a-InZnO (In:Zn = 2:1), In atom (bonded to 5 O; to 6 O without the defect; 3.89 Å from the defect) at interstitial H (charge +1; as a hydroxyl; nearest metals Zn at 2.5 Å, In at 2.6 Å, In at 2.6 Å, Zn at 2.7 Å and In at 2.8 Å) by LAK on r²SCAN geometries (remark: such values missed their lab check, which had only other elements; a learned potential made the glass) -> ¹¹⁵In quadrupolar coupling constant C_Q 162 MHz